Relaxed structures from a DFT study of these cases:
- RuO4 adsorbed on a full inhibitor layer of 1-octanethiol (bound by OctSH → C8H17S* + ½ H2; 5.7 per nm²) on bare Ru(0001)
- the reaction RuO4 → RuO3* + O* at a full inhibitor layer of 1-octanethiol (bound by OctSH → C8H17S* + ½ H2; 5.7 per nm²) on bare Ru(0001)
- the reaction RuO4 → RuO4* (between the inhibitors) at a full inhibitor layer of 1-octanethiol (bound by OctSH → C8H17S* + ½ H2; 5.7 per nm²) on bare Ru(0001)
- the reaction [C8H17S]* + RuO4 → [C8H17S]ORuO3* at a full inhibitor layer of 1-octanethiol (bound by OctSH → C8H17S* + ½ H2; 5.7 per nm²) on bare Ru(0001)
- RuO4 adsorbed on a full inhibitor layer of 1-octanethiol (bound by OctSH → C8H17S* + ½ H2; 5.7 per nm²), less one molecule per cell, on bare Ru(0001)
- the reaction RuO4 → RuO3* + O* at a full inhibitor layer of 1-octanethiol (bound by OctSH → C8H17S* + ½ H2; 5.7 per nm²), less one molecule per cell, on bare Ru(0001)

They can include metastable forms and reference structures, such as a clean host or a free molecule. Learned potentials proposed many of the starting structures, and made any amorphous part.

A slab (C64H136O4Ru101S8), relaxed in r2SCAN+rVV10 with the first 50 atoms held:
313
Lattice="13.485 0 0 -6.7425 11.6784 0 0 0 32.5" pbc="T T F"
Ru 0 1.557 6
Ru 2.697 1.557 6
Ru 5.394 1.557 6
Ru 8.091 1.557 6
Ru 10.788 1.557 6
Ru -1.349 3.893 6
Ru 1.348 3.893 6
Ru 4.045 3.893 6
Ru 6.742 3.893 6
Ru 9.439 3.893 6
Ru -2.697 6.229 6
Ru 0 6.229 6
Ru 2.697 6.229 6
Ru 5.394 6.229 6
Ru 8.091 6.229 6
Ru -4.046 8.564 6
Ru -1.349 8.564 6
Ru 1.348 8.564 6
Ru 4.045 8.564 6
Ru 6.742 8.564 6
Ru -5.394 10.9 6
Ru -2.697 10.9 6
Ru 0 10.9 6
Ru 2.697 10.9 6
Ru 5.394 10.9 6
Ru 1.348 0.779 8.126
Ru 4.045 0.779 8.126
Ru 6.742 0.779 8.126
Ru 9.439 0.779 8.126
Ru 12.136 0.779 8.126
Ru 0 3.114 8.126
Ru 2.697 3.114 8.126
Ru 5.394 3.114 8.126
Ru 8.091 3.114 8.126
Ru 10.788 3.114 8.126
Ru -1.349 5.45 8.126
Ru 1.348 5.45 8.126
Ru 4.045 5.45 8.126
Ru 6.742 5.45 8.126
Ru 9.439 5.45 8.126
Ru -2.697 7.786 8.126
Ru 0 7.786 8.126
Ru 2.697 7.786 8.126
Ru 5.394 7.786 8.126
Ru 8.091 7.786 8.126
Ru -4.046 10.121 8.126
Ru -1.349 10.121 8.126
Ru 1.348 10.121 8.126
Ru 4.045 10.121 8.126
Ru 6.742 10.121 8.126
Ru -0.005 1.548 10.24
Ru 2.702 1.559 10.229
Ru 5.397 1.551 10.24
Ru 8.091 1.557 10.226
Ru 4.045 3.895 10.235
Ru 6.756 3.894 10.247
Ru 9.442 3.891 10.228
Ru -2.677 6.224 10.245
Ru 0.007 6.219 10.243
Ru 2.688 6.231 10.225
Ru 5.392 6.232 10.245
Ru 8.088 6.243 10.236
Ru 4.04 8.565 10.235
Ru -5.395 10.886 10.245
Ru -2.713 10.896 10.248
Ru -0.006 10.9 10.229
Ru 5.407 10.895 10.243
Ru 10.791 1.554 10.255
Ru -1.344 3.926 10.278
Ru 1.356 3.894 10.251
Ru -1.334 8.54 10.289
Ru 1.335 8.547 10.276
Ru -4.052 8.57 10.252
Ru 6.755 8.575 10.256
Ru 2.702 10.903 10.255
Ru 1.384 0.783 12.284
Ru 4.083 0.761 12.306
Ru 6.754 0.8 12.288
Ru 9.444 0.762 12.317
Ru 12.127 0.809 12.301
Ru 0.01 3.071 12.311
Ru 2.7 3.116 12.317
Ru 5.386 3.126 12.295
Ru 8.109 3.12 12.308
Ru 10.796 3.09 12.311
Ru 1.439 5.408 12.305
Ru 4.072 5.411 12.294
Ru 9.422 5.445 12.253
Ru 6.743 5.462 12.301
Ru -2.732 7.791 12.309
Ru 2.741 7.786 12.311
Ru 5.4 7.793 12.295
Ru -1.325 10.143 12.289
Ru 1.355 10.136 12.299
Ru 4.049 10.148 12.301
Ru 8.07 7.772 12.363
Ru -4.016 10.101 12.371
Ru 6.746 10.161 12.366
Ru -1.394 5.432 12.527
Ru 0.014 7.84 12.572
S 2.706 1.542 14.026
S 8.034 1.573 14.045
S 0.229 6.044 14.028
S 12.113 2.353 14.134
S 5.433 4.678 14.089
S -3.004 6.138 14.122
S 3.982 8.656 14.05
S -0.147 9.543 14.149
O 7.87 7.685 14.325
O -3.879 10.021 14.328
O 6.739 10.311 14.328
Ru 8.086 9.335 15.11
H 8.763 5.003 15.337
H 12.773 0.461 15.461
H 11.026 0.739 15.525
H 4.242 6.22 15.478
C 12.003 1.223 15.606
C 9.787 5.257 15.62
H -1.773 8.546 15.605
H 2.7 9.886 15.625
H 6.732 0.462 15.7
C 7.267 1.415 15.715
H 6.529 2.223 15.749
H 10.372 4.334 15.683
H -0.861 4.861 15.748
C 4.611 5.207 15.656
C 3.293 8.974 15.731
C -1.113 9.409 15.726
H -1.751 10.296 15.725
C 2.217 1.376 15.79
H 3.752 4.537 15.759
C -0.242 5.761 15.786
H 1.712 0.41 15.871
H 1.479 2.172 15.929
H 2.607 8.142 15.915
H -0.883 6.611 16.024
H 3.936 2.395 16.61
H 1.424 4.685 16.629
H 4.999 9.935 16.634
H 4.036 0.638 16.659
H 6.339 5.893 16.726
H 1.585 6.433 16.741
H 8.967 0.647 16.777
C 3.353 1.484 16.79
C 8.266 1.489 16.849
H 8.864 2.405 16.761
H -0.405 2.612 16.837
C 5.552 5.139 16.842
C 0.864 5.61 16.809
H 9.139 6.919 16.822
H 4.986 8.194 16.809
C 4.341 9.08 16.82
O -5.37 9.358 16.822
C 12.168 2.005 16.892
H 6.053 4.163 16.861
C 9.847 6.087 16.885
H 0.388 8.422 16.913
C -0.217 9.335 16.943
H 0.499 10.167 16.924
H 11.337 2.711 17.004
H -2.645 6.536 16.997
H 13.051 0.377 17.996
C 12.242 1.109 18.123
H 10.249 4.378 18.13
H 8.552 4.828 18.08
C 9.569 5.241 18.126
H 4.277 6.308 18.134
H 11.314 0.529 18.211
H 6.885 0.591 18.238
C 2.772 1.492 18.202
C 7.556 1.46 18.198
H 4.017 4.578 18.239
H -0.526 4.777 18.227
C 4.801 5.343 18.153
C 0.207 5.595 18.19
C 3.644 9.203 18.171
C -1.015 9.388 18.241
H 3.05 10.128 18.189
H 2.152 0.596 18.333
H 2.09 2.35 18.292
H 6.906 2.34 18.279
H -0.376 6.518 18.303
H 2.913 8.387 18.269
H -1.73 8.555 18.273
H -1.628 10.299 18.251
H 4.444 2.432 19.203
H 9.107 0.505 19.346
H 4.449 0.68 19.291
C 3.792 1.558 19.332
H 9.208 2.258 19.327
H -0.069 2.459 19.317
H 1.706 4.531 19.327
H 6.456 6.075 19.321
H 1.898 6.274 19.345
H 5.279 10.006 19.33
C 8.501 1.42 19.39
C -1.021 1.916 19.395
H 6.26 4.333 19.37
C 5.701 5.28 19.378
C 1.147 5.474 19.38
C 9.757 6.018 19.423
H -2.728 6.473 19.42
H 5.17 8.259 19.361
C 4.567 9.175 19.381
H 0.583 10.195 19.438
H 11.683 2.684 19.475
H 9.044 6.851 19.463
H 0.495 8.448 19.457
C -0.124 9.355 19.475
H 13.242 0.303 20.591
H 10.321 4.305 20.589
H 11.51 0.546 20.748
C 12.467 1.078 20.665
C 7.759 1.476 20.717
C 3.105 1.625 20.691
H 2.468 2.52 20.721
H 4.181 4.591 20.733
H -0.362 4.737 20.725
H 8.615 4.7 20.691
C 9.618 5.147 20.664
C 4.93 5.393 20.685
C 0.38 5.547 20.695
H 4.362 6.332 20.692
H -0.198 6.482 20.718
H 3.046 8.417 20.697
C 3.773 9.242 20.679
H 3.168 10.16 20.683
H 7.021 0.664 20.755
H 2.421 0.771 20.786
H 7.178 2.407 20.763
H -1.608 8.565 20.82
C -0.905 9.408 20.78
H -1.526 10.314 20.794
H 4.738 2.492 21.804
H 9.227 0.448 21.911
H 4.674 0.743 21.877
C 8.666 1.392 21.936
C 4.046 1.643 21.887
C -0.792 1.907 21.922
H 9.418 2.191 21.89
H 0.187 2.402 21.863
H 6.39 4.394 21.912
H 1.831 4.541 21.93
C 5.816 5.331 21.921
C 1.255 5.476 21.937
H 6.561 6.137 21.878
H -2.6 6.336 21.93
H 1.999 6.284 21.911
C 4.613 9.193 21.946
H -1.537 2.713 21.96
C 9.88 5.892 21.965
H 5.221 8.279 21.951
H 0.61 8.483 21.999
C -0.015 9.386 22.015
H 5.323 10.029 21.95
H 0.686 10.231 21.977
H 9.179 6.733 22.056
H 10.464 4.16 23.087
H -0.133 0.284 23.166
C 12.613 1.094 23.207
C 7.9 1.49 23.248
C 3.298 1.725 23.213
H 2.68 2.632 23.215
H 8.765 4.562 23.23
H -0.289 4.758 23.247
C 9.768 5.002 23.195
C 5.035 5.429 23.224
C 0.453 5.566 23.229
H 4.448 6.354 23.222
H -0.12 6.501 23.228
H 3.052 8.405 23.195
C 3.759 9.244 23.207
H 3.139 10.149 23.181
H 11.631 0.609 23.26
H 7.148 0.693 23.285
H 2.597 0.885 23.281
H 7.336 2.431 23.26
H 4.304 4.613 23.267
C -0.798 9.437 23.32
H -1.42 10.341 23.329
H -1.498 8.593 23.353
C 4.218 1.728 24.426
H 0.347 2.395 24.441
H 4.918 2.566 24.385
H 6.653 6.211 24.437
H 9.349 0.469 24.501
H 4.809 0.81 24.473
C 8.798 1.414 24.474
C -0.644 1.935 24.455
H 9.536 2.221 24.468
H -1.379 2.743 24.523
H 6.502 4.459 24.497
H 1.88 4.557 24.515
C 5.931 5.39 24.454
C 1.322 5.497 24.477
C 10.057 5.737 24.495
H -2.411 6.139 24.498
H 2.054 6.309 24.49
C 4.572 9.217 24.493
H 5.254 10.069 24.542
H 9.371 6.576 24.631
H 5.177 8.308 24.556
H 0.706 8.505 24.574
C 0.099 9.414 24.55
H 0.785 10.265 24.551
H -0.724 1.338 25.366
H 8.225 1.49 25.4
H 3.654 1.809 25.358
H 9.955 5.08 25.362
H 5.354 5.47 25.378
H 0.726 5.568 25.389
H 3.93 9.251 25.376
H -0.481 9.451 25.475

A slab (C64H136O4Ru101S8), relaxed in r2SCAN+rVV10 with the first 50 atoms held:
313
Lattice="13.485 0 0 -6.7425 11.6784 0 0 0 32.5" pbc="T T F"
Ru 0 1.557 6
Ru 2.697 1.557 6
Ru 5.394 1.557 6
Ru 8.091 1.557 6
Ru 10.788 1.557 6
Ru -1.349 3.893 6
Ru 1.348 3.893 6
Ru 4.045 3.893 6
Ru 6.742 3.893 6
Ru 9.439 3.893 6
Ru -2.697 6.229 6
Ru 0 6.229 6
Ru 2.697 6.229 6
Ru 5.394 6.229 6
Ru 8.091 6.229 6
Ru -4.046 8.564 6
Ru -1.349 8.564 6
Ru 1.348 8.564 6
Ru 4.045 8.564 6
Ru 6.742 8.564 6
Ru -5.394 10.9 6
Ru -2.697 10.9 6
Ru 0 10.9 6
Ru 2.697 10.9 6
Ru 5.394 10.9 6
Ru 1.348 0.779 8.126
Ru 4.045 0.779 8.126
Ru 6.742 0.779 8.126
Ru 9.439 0.779 8.126
Ru 12.136 0.779 8.126
Ru 0 3.114 8.126
Ru 2.697 3.114 8.126
Ru 5.394 3.114 8.126
Ru 8.091 3.114 8.126
Ru 10.788 3.114 8.126
Ru -1.349 5.45 8.126
Ru 1.348 5.45 8.126
Ru 4.045 5.45 8.126
Ru 6.742 5.45 8.126
Ru 9.439 5.45 8.126
Ru -2.697 7.786 8.126
Ru 0 7.786 8.126
Ru 2.697 7.786 8.126
Ru 5.394 7.786 8.126
Ru 8.091 7.786 8.126
Ru -4.046 10.121 8.126
Ru -1.349 10.121 8.126
Ru 1.348 10.121 8.126
Ru 4.045 10.121 8.126
Ru 6.742 10.121 8.126
Ru -0.007 1.548 10.235
Ru 5.393 1.545 10.239
Ru 2.7 1.561 10.232
Ru 8.089 1.552 10.23
Ru 4.04 3.896 10.244
Ru 6.756 3.886 10.246
Ru 9.448 3.89 10.234
Ru -2.685 6.219 10.238
Ru 2.693 6.224 10.227
Ru 8.091 6.226 10.222
Ru -4.046 8.564 10.246
Ru 4.042 8.563 10.243
Ru -2.713 10.904 10.23
Ru -0.005 10.902 10.227
Ru 5.399 10.888 10.239
Ru 10.788 1.553 10.253
Ru -1.347 3.927 10.288
Ru 1.351 3.895 10.261
Ru -0.002 6.208 10.26
Ru 5.382 6.243 10.251
Ru -1.354 8.544 10.259
Ru 1.35 8.548 10.25
Ru 6.749 8.57 10.278
Ru -5.401 10.891 10.253
Ru 2.704 10.901 10.263
Ru 1.378 0.791 12.285
Ru 4.061 0.76 12.307
Ru 6.747 0.787 12.289
Ru 9.446 0.761 12.321
Ru 12.135 0.798 12.283
Ru 0 3.074 12.314
Ru 2.693 3.128 12.326
Ru 5.387 3.111 12.292
Ru 8.11 3.106 12.309
Ru 10.798 3.077 12.325
Ru 4.065 5.417 12.311
Ru 6.753 5.424 12.286
Ru 9.431 5.429 12.271
Ru 1.381 5.455 12.316
Ru -2.723 7.787 12.308
Ru 2.739 7.786 12.309
Ru -0.007 7.85 12.333
Ru -4.02 10.104 12.345
Ru -1.345 10.132 12.278
Ru 1.349 10.107 12.288
Ru 4.038 10.12 12.324
Ru 8.066 7.716 12.38
Ru 5.433 7.799 12.367
Ru 6.728 10.189 12.386
Ru -1.297 5.449 12.604
O 6.795 7.569 13.942
S 2.699 1.511 14.047
S 8.026 1.568 14.043
S 12.072 2.242 14.146
S 5.399 4.669 14.07
S -2.949 6.152 14.089
S -0.232 9.427 14.141
S 3.72 8.742 14.194
S 0.328 5.851 14.295
O -4.042 9.86 14.258
O 6.736 10.19 14.338
Ru 7.96 8.86 14.789
H 12.558 0.224 15.373
H 10.832 0.623 15.406
H 1.08 3.799 15.38
H -2.156 8.754 15.379
H 2.364 10.232 15.535
C 11.838 1.028 15.55
H 6.4 2.19 15.637
H 10.428 4.286 15.555
H 4.405 6.188 15.594
C 7.23 1.478 15.698
C 0.469 4.648 15.695
C 4.839 5.195 15.741
H 8.993 5.333 15.68
C 10.086 5.318 15.683
H 1.828 8.542 15.65
C -1.109 8.87 15.667
C 2.7 9.201 15.674
H -4.357 11.561 15.714
H 6.818 0.469 15.755
C 2.269 0.968 15.753
H 1.208 1.205 15.866
H -0.546 4.292 15.887
H -0.682 7.887 15.887
H 4.04 4.49 15.991
O 8.238 8.258 16.369
H 6.616 6.045 16.603
H -1.491 10.756 16.625
H 4.17 1.409 16.664
H 8.609 2.769 16.736
H 6.535 4.286 16.716
H 8.999 1.055 16.838
C 3.106 1.603 16.844
C 8.168 1.771 16.85
H 2.976 2.693 16.829
C 5.938 5.204 16.787
H 2.102 5.577 16.759
C -0.935 9.832 16.827
C 12.018 1.711 16.888
H -0.506 2.236 16.906
C 1.032 5.381 16.903
C -2.84 5.999 16.911
H -1.746 6.045 16.858
H -3.212 7.026 16.943
C 3.506 9.012 16.943
H 4.397 9.65 16.922
H 0.122 10.107 16.925
H 11.247 2.481 17.015
H 0.556 6.368 16.979
H 3.871 7.98 16.988
H 6.003 11.659 17.955
H 11.01 0.216 18.085
C 11.97 0.749 18.073
H 1.747 8.709 18.149
H -2.488 9.005 18.077
C -1.411 9.205 18.136
H 6.914 0.696 18.224
C 2.689 1.054 18.206
C 7.423 1.667 18.176
H 6.628 2.424 18.207
H 1.273 3.645 18.172
H 10.631 4.246 18.172
C 0.795 4.633 18.208
H 9.131 5.16 18.188
C 5.312 5.301 18.176
C 10.223 5.265 18.18
H 4.661 6.183 18.215
C 2.67 9.304 18.185
H 2.352 10.356 18.178
H -3.859 11.652 18.234
H 1.601 1.162 18.315
H -0.281 4.442 18.316
H 4.654 4.433 18.325
H -0.928 8.225 18.252
H 6.928 6.266 19.231
H 4.459 1.627 19.304
H 6.982 4.51 19.29
C 6.301 5.371 19.333
H -1.623 11.012 19.301
H 9.092 1.041 19.379
C 12.162 1.493 19.39
C 3.369 1.731 19.388
C 8.317 1.819 19.398
H -0.367 2.03 19.364
H 3.164 2.81 19.357
H 8.848 2.779 19.354
C 1.291 5.396 19.429
H 2.381 5.518 19.373
H -1.734 6.153 19.413
H 0.871 6.412 19.414
C -1.104 10.047 19.368
H -0.03 10.278 19.387
H 11.388 2.266 19.476
C -2.818 5.978 19.45
H -3.284 6.969 19.486
H 3.674 7.939 19.502
C 3.407 9.003 19.482
H 4.354 9.556 19.504
C 12.118 0.614 20.631
H 6.153 11.52 20.566
H 11.159 0.078 20.667
H 6.969 0.782 20.71
C 2.899 1.169 20.723
C 7.535 1.722 20.7
H 6.785 2.524 20.73
H 10.826 4.229 20.692
H 4.934 4.495 20.738
C 0.917 4.718 20.739
H 9.249 4.994 20.731
C 10.326 5.207 20.716
C 5.58 5.382 20.676
H 4.905 6.249 20.711
H -0.998 8.361 20.694
H 1.64 8.786 20.691
H -2.563 9.145 20.671
C -1.484 9.346 20.667
C 2.591 9.336 20.722
H 2.32 10.403 20.704
H 3.124 0.095 20.764
H 1.804 1.246 20.778
H 1.326 3.699 20.752
H -0.174 4.601 20.787
H 7.146 6.294 21.848
H 9.14 0.98 21.927
C 12.293 1.416 21.915
H 4.604 1.785 21.89
C 8.404 1.796 21.948
H -0.231 1.947 21.886
C 3.509 1.861 21.934
H 8.986 2.726 21.938
H 3.281 2.935 21.895
H 7.156 4.54 21.878
C 6.491 5.414 21.895
H 2.493 5.567 21.936
H 1.004 6.496 21.949
C -1.105 10.119 21.924
H -0.027 10.321 21.913
H -1.597 11.1 21.917
H 11.522 2.195 21.957
C 1.399 5.47 21.971
C -2.775 5.938 21.995
H -1.702 6.176 21.973
H -3.294 6.904 22.032
C 3.312 9.023 22.025
H 4.276 9.55 22.044
H 3.549 7.952 22.06
H 6.238 11.465 23.14
H 11.251 0.06 23.21
C 12.219 0.575 23.182
H 6.996 0.796 23.224
C 7.594 1.714 23.235
H 10.931 4.189 23.22
H 5.046 4.554 23.231
C 5.711 5.427 23.205
H 5.057 6.308 23.219
H -0.982 8.393 23.196
H -2.544 9.179 23.214
C -1.466 9.378 23.206
H 2.224 10.457 23.196
H 3.246 0.219 23.293
C 3.013 1.29 23.256
H 1.918 1.358 23.286
H 6.874 2.541 23.255
H 1.385 3.777 23.29
H -0.1 4.701 23.305
C 0.991 4.801 23.276
H 9.327 4.892 23.256
C 10.393 5.144 23.255
H 1.562 8.837 23.253
C 2.505 9.398 23.26
C 12.396 1.402 24.448
C 6.602 5.43 24.44
H 7.275 6.291 24.436
H 9.161 0.913 24.503
C 8.457 1.75 24.488
H -0.12 1.907 24.454
H 4.7 1.924 24.462
C 3.608 1.992 24.468
H 11.625 2.173 24.52
H 9.044 2.671 24.534
H 3.348 3.054 24.474
H 7.221 4.53 24.479
C 1.478 5.557 24.504
H 2.569 5.636 24.503
C -2.74 5.887 24.536
H 1.077 6.574 24.521
C -1.072 10.129 24.471
H 0.006 10.306 24.504
H -1.566 11.103 24.52
H -1.673 6.126 24.572
H -3.289 6.83 24.604
C 3.249 9.141 24.562
H 4.17 9.729 24.606
H 3.525 8.087 24.652
H 12.335 0.785 25.347
H 3.251 1.557 25.404
H 7.853 1.693 25.397
H 1.179 5.063 25.43
H -2.979 5.297 25.423
H 6.015 5.467 25.36
H 2.644 9.402 25.433
H -1.346 9.571 25.369

A slab (C64H136Ru100S8), relaxed in r2SCAN+rVV10 with the first 50 atoms held:
308
Lattice="13.485 0 0 -6.7425 11.6784 0 0 0 32.5" pbc="T T F"
Ru 0 1.557 6
Ru 2.697 1.557 6
Ru 5.394 1.557 6
Ru 8.091 1.557 6
Ru 10.788 1.557 6
Ru -1.349 3.893 6
Ru 1.348 3.893 6
Ru 4.045 3.893 6
Ru 6.742 3.893 6
Ru 9.439 3.893 6
Ru -2.697 6.229 6
Ru 0 6.229 6
Ru 2.697 6.229 6
Ru 5.394 6.229 6
Ru 8.091 6.229 6
Ru -4.046 8.564 6
Ru -1.349 8.564 6
Ru 1.348 8.564 6
Ru 4.045 8.564 6
Ru 6.742 8.564 6
Ru -5.394 10.9 6
Ru -2.697 10.9 6
Ru 0 10.9 6
Ru 2.697 10.9 6
Ru 5.394 10.9 6
Ru 1.348 0.779 8.126
Ru 4.045 0.779 8.126
Ru 6.742 0.779 8.126
Ru 9.439 0.779 8.126
Ru 12.136 0.779 8.126
Ru 0 3.114 8.126
Ru 2.697 3.114 8.126
Ru 5.394 3.114 8.126
Ru 8.091 3.114 8.126
Ru 10.788 3.114 8.126
Ru -1.349 5.45 8.126
Ru 1.348 5.45 8.126
Ru 4.045 5.45 8.126
Ru 6.742 5.45 8.126
Ru 9.439 5.45 8.126
Ru -2.697 7.786 8.126
Ru 0 7.786 8.126
Ru 2.697 7.786 8.126
Ru 5.394 7.786 8.126
Ru 8.091 7.786 8.126
Ru -4.046 10.121 8.126
Ru -1.349 10.121 8.126
Ru 1.348 10.121 8.126
Ru 4.045 10.121 8.126
Ru 6.742 10.121 8.126
Ru -0.002 1.548 10.248
Ru 5.397 1.546 10.241
Ru 2.702 1.557 10.233
Ru 8.089 1.555 10.235
Ru 6.754 3.898 10.245
Ru 9.447 3.896 10.24
Ru -2.688 6.219 10.235
Ru 2.697 6.225 10.224
Ru 8.094 6.233 10.226
Ru 4.044 8.569 10.236
Ru -5.399 10.892 10.248
Ru -2.71 10.908 10.229
Ru -0.01 10.902 10.231
Ru 5.401 10.885 10.222
Ru 10.792 1.552 10.254
Ru -1.344 3.928 10.293
Ru 1.353 3.888 10.266
Ru 4.041 3.89 10.252
Ru -0.006 6.211 10.262
Ru 5.394 6.236 10.262
Ru -1.355 8.549 10.274
Ru -4.043 8.569 10.259
Ru 1.351 8.552 10.251
Ru 6.75 8.563 10.265
Ru 2.71 10.906 10.265
Ru 1.357 0.744 12.321
Ru 4.064 0.755 12.321
Ru 6.743 0.793 12.296
Ru 9.449 0.765 12.323
Ru 12.147 0.774 12.299
Ru 0.001 3.072 12.321
Ru 2.692 3.12 12.335
Ru 5.391 3.122 12.298
Ru 8.11 3.116 12.31
Ru 10.799 3.078 12.326
Ru 4.064 5.413 12.306
Ru 9.419 5.442 12.279
Ru 1.381 5.455 12.317
Ru 6.764 5.486 12.329
Ru -2.731 7.825 12.343
Ru 0.008 7.849 12.33
Ru 2.731 7.78 12.301
Ru 5.434 7.8 12.336
Ru 8.075 7.819 12.29
Ru -4.064 10.084 12.289
Ru -1.368 10.131 12.318
Ru 1.357 10.111 12.294
Ru 4.063 10.14 12.33
Ru 6.79 10.132 12.292
Ru -1.293 5.447 12.595
S 8.019 1.583 14.046
S 2.697 1.452 14.054
S 12.075 2.229 14.145
S 5.419 4.684 14.061
S -2.947 6.185 14.072
S 3.957 8.619 14.073
S -0.119 9.441 14.112
S 0.329 5.807 14.31
H 12.558 0.194 15.352
H 1.058 3.731 15.379
H 10.845 0.632 15.454
H -1.761 8.52 15.547
C 11.865 1.013 15.559
H 10.559 4.332 15.557
H 9.036 5.239 15.647
H 4.139 5.967 15.612
H 2.488 9.742 15.567
H 6.673 0.611 15.742
C 2.391 0.769 15.749
C 7.225 1.552 15.708
H 6.505 2.376 15.676
C 0.459 4.586 15.702
C 4.74 5.062 15.729
C 10.125 5.331 15.671
H 2.342 7.979 15.713
C -0.725 8.812 15.733
C 3.051 8.812 15.683
H -4.088 11.388 15.668
H 1.312 0.847 15.901
H -0.56 4.24 15.889
H 4.07 4.224 15.941
H -0.143 7.906 15.917
H 4.234 1.437 16.644
H 6.335 6.169 16.647
H 8.822 2.574 16.728
H 6.559 4.428 16.699
H -1.25 10.663 16.707
H 8.894 0.819 16.835
C 3.157 1.478 16.847
C 5.807 5.22 16.796
H 2.102 5.467 16.792
H 4.684 9.638 16.815
C 8.206 1.674 16.853
C 12.122 1.675 16.895
H -0.369 2.137 16.886
H 2.878 2.539 16.855
C 1.027 5.292 16.924
C -2.878 6.05 16.911
H -1.792 6.191 16.87
H -3.323 7.052 16.948
C 3.948 8.831 16.901
C -0.596 9.799 16.877
H 0.432 10.18 16.925
H 11.406 2.494 17.038
H 0.569 6.286 17.008
H 4.517 7.896 16.959
H 6.018 11.582 17.951
H 11.046 0.25 18.117
C 12.038 0.72 18.083
H 10.704 4.282 18.135
H 2.632 9.995 18.147
C 2.845 0.861 18.209
H 6.778 0.871 18.244
C 7.475 1.716 18.191
H 6.855 2.621 18.237
H 1.254 3.559 18.202
C 0.769 4.544 18.226
H 9.148 5.092 18.173
C 5.167 5.159 18.179
C 10.231 5.273 18.169
H 4.337 5.877 18.225
H 2.296 8.274 18.166
H -1.996 8.805 18.182
C 3.114 9.008 18.168
C -0.948 9.125 18.202
H -3.565 11.493 18.217
H 1.755 0.83 18.343
H 4.711 4.169 18.308
H -0.308 4.346 18.315
H -0.356 8.205 18.298
H 4.556 1.614 19.293
H 9.141 2.48 19.329
H 6.987 4.765 19.27
C 6.113 5.426 19.343
H 6.499 6.452 19.28
H 8.97 0.733 19.384
C 12.309 1.444 19.398
C 3.462 1.601 19.39
C 8.4 1.672 19.399
H -0.177 1.897 19.359
H 3.143 2.651 19.368
H 2.321 5.47 19.404
H -1.781 6.201 19.439
H 0.784 6.316 19.443
C -0.702 9.99 19.431
H 0.346 10.319 19.44
H -1.31 10.903 19.373
H 11.606 2.282 19.492
C 1.235 5.313 19.455
C -2.855 5.973 19.46
H -3.369 6.941 19.522
H 4.358 7.859 19.492
C 3.91 8.861 19.456
H 4.747 9.57 19.457
C 12.204 0.572 20.641
H 6.171 11.416 20.569
H 11.204 0.12 20.687
C 3.069 0.986 20.727
H 6.857 1.018 20.741
C 7.643 1.784 20.714
H 5.088 4.164 20.744
H 10.864 4.201 20.653
H 9.247 4.877 20.691
C 10.312 5.149 20.699
C 5.422 5.208 20.683
H 4.507 5.815 20.716
H -0.443 8.313 20.748
H 2.187 8.404 20.662
H -2.069 8.962 20.74
C 3.057 9.075 20.699
C -1.011 9.253 20.728
H 2.65 10.096 20.685
H 1.972 0.952 20.794
H 7.122 2.75 20.75
H 1.338 3.623 20.783
H -0.205 4.451 20.799
C 0.879 4.621 20.762
H -3.34 11.618 20.758
H 9.013 0.656 21.932
C 12.462 1.353 21.924
C 8.522 1.639 21.948
C 3.62 1.728 21.937
H -0.013 1.782 21.895
H 4.717 1.756 21.886
H 9.33 2.382 21.913
H 3.291 2.776 21.903
H 7.205 4.95 21.866
C 6.276 5.535 21.899
H 6.58 6.59 21.863
H 11.776 2.21 21.965
C 1.309 5.398 21.999
H 2.394 5.565 21.969
C -2.845 5.858 22.005
H -1.789 6.161 22.003
H 0.85 6.397 21.979
H 4.184 7.819 22.031
C 3.809 8.85 22.002
H 4.696 9.496 22.029
C -0.69 10.05 21.985
H 0.37 10.336 21.974
H -1.257 10.991 21.98
H -3.425 6.788 22.07
H 11.286 0.107 23.217
C 12.299 0.526 23.192
C 7.743 1.793 23.248
H 10.961 4.086 23.172
H 5.262 4.2 23.24
H 9.315 4.679 23.215
C 10.363 5.003 23.234
C 5.552 5.257 23.211
H 4.613 5.824 23.226
H -0.449 8.332 23.249
H 2.065 8.471 23.197
C 2.955 9.11 23.236
H 2.586 10.143 23.201
H 6.24 11.346 23.154
H 3.521 0.064 23.293
H 2.093 1.074 23.297
C 3.188 1.108 23.26
H 6.933 1.055 23.265
H 7.258 2.777 23.258
H 1.393 3.701 23.311
H -0.144 4.535 23.326
C 0.94 4.7 23.301
H -2.056 9.021 23.287
C -0.992 9.285 23.267
C 6.379 5.602 24.441
H 6.662 6.658 24.437
H 9.088 0.65 24.511
C 12.553 1.332 24.459
C 8.609 1.633 24.489
H 0.09 1.72 24.481
C 3.723 1.858 24.472
H 4.816 1.888 24.464
H 11.878 2.19 24.516
H 9.404 2.384 24.509
H 3.369 2.893 24.481
H 7.3 5.014 24.474
C 1.375 5.476 24.535
H 2.46 5.618 24.545
C -2.828 5.723 24.542
C 3.703 8.877 24.541
C -0.627 10.06 24.526
H 0.438 10.309 24.535
H -1.782 6.04 24.586
H 0.917 6.47 24.555
H -3.447 6.618 24.642
H 4.059 7.846 24.608
H 4.576 9.531 24.612
H -1.184 10.999 24.584
H 12.403 0.731 25.358
H 3.408 1.391 25.408
H 8.026 1.739 25.406
H 10.465 5.086 25.407
H 5.829 5.407 25.364
H 3.069 9.067 25.409
H -0.845 9.488 25.43
H 1.096 4.962 25.457
